First-principles data

We ran DD-r²SCAN on the nitrogen–zinc complex (N_O–Zn_Al) in alpha-Al2O3 (energetically preferred configuration in each charge state) (remark: the pair may not be bound; not checked against measurements) and found that its defect relaxation volume in charge state -2 at EF = E_VBM is 10.0 Å³, its relaxation volume at charge -2, Fermi level at the bottom of the conduction band is -6.1 Å³, its dE_f/dε_∥ ((001) biaxial strain, tension positive, charge state -2, EF = E_VBM) is -462 meV/%, its dE_f/dε for uniaxial stress ∥ [100] (ε > 0 in tension, q = -2, EF = E_VBM, min. over orientations) is -172 meV/% and its maximum strain derivative of the defect formation energy over orientations, uniaxial tension along [100], charge state -2, Fermi level at the VBM is -155 meV/%.
When a C atom (in a molecule with no bond to the surface; bonded to 2 H, N and C; one of 4 alike) of intact adsorbed SiH2(NEt2)2 on β-Si3N4(0001) with 6.0 NH2 and 6.0 NH per nm² (coverage 0.67 per nm²) is calculated with r²SCAN ΔSCF on r²SCAN+rVV10 geometries (remark: not checked against measurements), the ΔEB C 1s (ref. C bonded to 2 H, N and C in gaseous BDEAS) is -1.12 eV, the initial-state part of the C 1s shift (relative to C bonded to 2 H, N and C in gaseous SiH2(NEt2)2) is -0.14 eV and the final-state (screening) part of the C 1s shift (relative to C bonded to 2 H, N and C in gaseous SiH2(NEt2)2) is -0.98 eV.
We ran rev-vdW-DF2 on an ordered monolayer of the sulfonic acid C8H18O3S (R-SO3H → RSO3* + H*, R = octyl, H* on a surface anion) on pristine (10-10) face of GaN (surface density 2.43 molecules per nm², 2 in each cell) (remark: this kind of calculation missed its lab check; such tilts were far too large) and found that its average tail tilt angle from the surface normal is 62 deg.
When the complex formed by a vanadium-for-silicon substitution and a carbon self-interstitial in 4H-SiC (4H polytype, charge +3, Cs symmetry, local vibrational mode: the 2nd highest of 4) is calculated with r2SCAN (remark: may lie within the host's longitudinal optical band), the harmonic isotopic shift Δν relative to ¹²C on ¹³C labeling of the defect's C atom is -3.5 1/cm.